WAlSe2S2 (Cmmm) | WC (remark: doubtful: it includes the strain energy of another functional's geometry) | energy of mixing from WAlS4 and WAlSe4 in the Cmmm structure -23.71 meV/atom